DFT results

K3TeH in Pm-3m, Bi substituting for Te, 1 in 8 by DFT (LDA) => total magnetic moment per cell 0.995 Bohr magnetons
La2NiPtO6 in C2/m, Pt_La^0 center, 30-atom cell by DFT-PBEsol (remark: not the ground state; doubtful: the moment doesn't fit the electron count, so bands are partly filled on this k-mesh) => total magnetic moment per cell 5.544 Bohr magnetons, largest atomic spin magnetic moment 1.372 Bohr magnetons
Ga2TeS in Cm, Zn_Ga center (site 1 of 6), 1 in 18 by RS-DDH (remark: doubtful) => total magnetic moment per cell 1 Bohr magnetons
CaGa4O7 in C2/c, Ta_Ca center, 1 in 4 by DFT-r2SCAN (remark: doubtful: the moment doesn't fit the electron count, so bands are partly filled on this k-mesh) => total magnetic moment per cell 2.037 Bohr magnetons, largest atomic spin magnetic moment 1.014 Bohr magnetons
BaIrPtO6 in P312, Pt_i^0 center, 27-atom cell by DFT-r2SCAN => total magnetic moment per cell 5 Bohr magnetons, largest atomic spin magnetic moment 0.704 Bohr magnetons
CrIr7 in Fm-3m, Au_Ir center (next to 12 Ir), 1 in 28 by DFT-PBEsol (remark: doubtful) => total magnetic moment per cell 5.631 Bohr magnetons
MgNiO3 in R-3, Vac_O^0 center, 40-atom cell by DFT (LDA) => total magnetic moment per cell 2 Bohr magnetons, largest atomic spin magnetic moment 0.644 Bohr magnetons
GaAl7P8 in P-42m, Vac_P^0 center (next to 3 Al and 1 Ga), 64-atom cell by DFT-PBEsol => total magnetic moment per cell 0.999 Bohr magnetons, largest atomic spin magnetic moment 0.164 Bohr magnetons
K3AuSn4 in Pmmn, Vac_Au^0 center, 32-atom cell by WC (remark: doubtful) => total magnetic moment per cell 0.215 Bohr magnetons, largest atomic spin magnetic moment 0.078 Bohr magnetons
MgTa2N4 in Cmcm, C substituting for N (next to 2 Mg and 2 Ta), 1 in 24 by r²SCAN+D3(BJ)-ATM => total magnetic moment per cell 1 Bohr magnetons, largest atomic spin magnetic moment 0.455 Bohr magnetons
WMoSe3Te in P-3m1, Bi_Te center, 1 in 8 by rVV10 (remark: doubtful: the moment doesn't fit the electron count, so bands are partly filled on this k-mesh) => total magnetic moment per cell 0.621 Bohr magnetons, largest atomic spin magnetic moment 0.069 Bohr magnetons
MoO3-II, Bi_Mo center, 12.5% Bi by DFT-r2SCAN => total magnetic moment per cell 1 Bohr magnetons
KSnFBr2 in P21/m, F_i^0 center, 30-atom cell by optB88-vdW => total magnetic moment per cell 1 Bohr magnetons, largest atomic spin magnetic moment 0.264 Bohr magnetons
TlBr in Cmcm, neutral Br vacancy, 24-atom cell by MGGAC => total magnetic moment per cell 0.997 Bohr magnetons, largest atomic spin magnetic moment 0.104 Bohr magnetons
NbAsO5 in P4/n, Sn_Nb center, 1 in 4 by DFT-r2SCAN => total magnetic moment per cell 1 Bohr magnetons, largest atomic spin magnetic moment 0.765 Bohr magnetons
SrTlSCl in R3m, N_S center, 1 in 7 by PBEsol+SOC => total magnetic moment per cell 0.997 Bohr magnetons, maximum magnitude of the site-projected orbital moment 0.002 Bohr magnetons
MgPt2Ni in P4/mmm, O_i^0 center, 32-atom cell by DFT-HSE06 => total magnetic moment per cell 9.398 Bohr magnetons, largest atomic spin magnetic moment 1.355 Bohr magnetons
Mg2SiO4 in P-3m1, Ir_Mg center (site 1 of 2), 1 in 12 by MS2 => total magnetic moment per cell 1 Bohr magnetons, largest atomic spin magnetic moment 0.804 Bohr magnetons
wurtz-stannite Cu2CdSiS4, Se_Cu center, 1 in 8 by DFT (LDA) (remark: doubtful: the moment doesn't fit the electron count, so bands are partly filled on this k-mesh) => total magnetic moment per cell 0.798 Bohr magnetons, largest atomic spin magnetic moment 0.124 Bohr magnetons
ZnTe in P6422, Ni substituting for Zn, 1 in 12 by DFT-r2SCAN (remark: doubtful: the moment doesn't fit the electron count, so bands are partly filled on this k-mesh) => total magnetic moment per cell 1.887 Bohr magnetons, largest atomic spin magnetic moment 1.159 Bohr magnetons
AgCu2PS4 in Pmn21, Ir_Ag center, 1 in 4 by DFT (LDA) => total magnetic moment per cell 1.987 Bohr magnetons, largest atomic spin magnetic moment 0.782 Bohr magnetons
Cd4Zn4S7Se in P3m1, In_Zn center (site 3 of 4), 1 in 12 by DFT-r2SCAN (remark: doubtful: the moment doesn't fit the electron count, so bands are partly filled on this k-mesh) => total magnetic moment per cell 0.875 Bohr magnetons, largest atomic spin magnetic moment 0.227 Bohr magnetons
LiCaMgSiN3 in C2/m, C_N center (4-fold site), 1 in 12 by DFT-PBEsol => total magnetic moment per cell 1 Bohr magnetons, largest atomic spin magnetic moment 0.325 Bohr magnetons
double perovskite Ba2MgTeO6, Ta_Te center, 1 in 4 by SCAN+rVV10 (remark: doubtful) => total magnetic moment per cell 0.330 Bohr magnetons, largest atomic spin magnetic moment 0.026 Bohr magnetons